Ti₃Ta [Imm2], (100) surface, 4.2 Å slab / DFT-HSE06 (remark: doubtful: it includes the strain energy of another functional's geometry) / E_surf: 2.1 J m-2
NiGeP₃ [Cc], (010) surface, 5.3 Å slab / DFT-r2SCAN / E_surf: 1.0 J m-2
AgInSn [F-43m], (110) surface, 7.0 Å slab / WC / E_surf: 0.7 J m-2
Y₂SnTe₄ [C2/m], (001) surface, 20.3 Å slab / r2SCAN+D3(BJ)-ATM (remark: doubtful: it includes the strain energy of another functional's geometry) / E_surf: 1.0 J m-2
Ca₂Ni₃O₈ [C2/m], (110) surface, 5.0 Å slab / HSEsol (remark: doubtful: it includes the strain energy of another functional's geometry) / E_surf: 1.2 J m-2
Pt2Ni3Al5 [P2/m], (110) surface, 8.2 Å film / DFT-r2SCAN / E_surf: 2.0 J m-2
Pd₄Cu₃Al₂ [P-3m1], (11-20) surface, 8.4 Å slab / PET-OMat-S (machine-learned potential) / E_surf: 1.4 J m-2
LaOsGe₃ [I4mm], (100) surface, 17.7 Å slab / WC (remark: doubtful: it includes the strain energy of another functional's geometry) / E_surf: 1.3 J m-2
cesium hexachlorostannate (Cs₂SnCl₆) [P-3m1], (10-10) surface, 18.7 Å slab / vdW-DF2 (remark: doubtful: it includes the strain energy of another functional's geometry) / E_surf: 0.2 J m-2
DyNi₂Ge₂ [I4/mmm], (100) surface, 4.0 Å slab / DFT-r2SCAN / E_surf: 1.4 J m-2
CaCu₂As₂ [P4/nmm], (100) surface, 4.1 Å slab / DFT-r2SCAN / E_surf: 0.7 J m-2
LiBaP [P6₃/mmc], (11-20) surface, 6.7 Å slab / vdW-DF3-opt2 (remark: doubtful: it includes the strain energy of another functional's geometry) / E_surf: 0.9 J m-2
Ga5PAs3Sb [Imm2], (010) surface, 6.1 Å film / SevenNet-0 (machine-learned potential) / E_surf: 0.5 J m-2
In₃Te [Pnma], (001) surface, 9.7 Å slab / DFT-PBEsol / E_surf: 0.3 J m-2
Mg₃Ag₂Ga₄Al₂ [P-3m1], (10-10) surface, 7.6 Å slab / vdW-DF-cx (remark: doubtful: it includes the strain energy of another functional's geometry) / E_surf: 1.2 J m-2
CuGe2As3 [Imm2], (100) surface, 5.9 Å film / DFT (LDA) / E_surf: 0.8 J m-2
ZrWO₄ [I4₁/amd], (110) surface, 5.2 Å slab / PET-OMAD-S (machine-learned potential) / E_surf: 1.4 J m-2
NbV₂C₂ [R-3m], (11-20) surface, 7.5 Å slab / DFT-r2SCAN (remark: doubtful) / E_surf: 3.2 J m-2
InAlSe2 [C2/c], (001) surface, 9.8 Å film / DFT-HSE06 / E_surf: 0.4 J m-2
Rh5Zn [P4/mmm], (101) surface, 5.2 Å film / DFT-PBEsol / E_surf: 2.6 J m-2
CuBiO₃ [Pnma], (100) surface, 13.2 Å slab / HISS (remark: doubtful: it includes the strain energy of another functional's geometry) / E_surf: 0.5 J m-2
RuSn₂ [I4/mcm], (100) surface, 6.4 Å slab / PET-MAD-S 1.6 (machine-learned potential) (remark: doubtful) / E_surf: 0.9 J m-2
Sn₂HgBi₂ [P-1], (001) surface, 17.2 Å slab / OFR2 (remark: doubtful: it includes the strain energy of another functional's geometry) / E_surf: 0.5 J m-2
BaAg₂BiAs [P4/nmm], (100) surface, 7.0 Å slab / DFT-HSE06 (remark: doubtful: it includes the strain energy of another functional's geometry) / E_surf: 0.6 J m-2
Hf2PdCu [P4/mmm], (110) surface, 9.2 Å film / SCAN+rVV10 (remark: doubtful: it includes the strain energy of another functional's geometry) / E_surf: 2.0 J m-2
Mg₂RhAu [P4/mmm], (110) surface, 9.1 Å slab / DFT-PBEsol / E_surf: 1.3 J m-2
TiCoGe [Pnma], (100) surface, 9.2 Å film / DFT-HSE06 (remark: doubtful: it includes the strain energy of another functional's geometry) / E_surf: 2.1 J m-2
Hf2ZrTiN4 [P3m1], (11-20) surface, 7.7 Å film / PET-OMAD-S (machine-learned potential) / E_surf: 2.5 J m-2
SrCuInS₃ [P2₁/m], (010) surface, 7.8 Å slab / DFT-r2SCAN / E_surf: 0.5 J m-2
Ti₂Pd₂Sn [R-3m], (10-11) surface, 3.7 Å slab / MACE-MPA-0 (machine-learned potential) / E_surf: 1.5 J m-2
tricopper silicide (Cu₃Si) [P6₃/mmc], (0001) surface, 4.1 Å slab / DFT-HSE06 (remark: doubtful: it includes the strain energy of another functional's geometry) / E_surf: 1.1 J m-2
TiV3C2P2 [P3m1], (11-20) surface, 6.1 Å film / DFT (LDA) (remark: doubtful: it includes the strain energy of another functional's geometry) / E_surf: 3.0 J m-2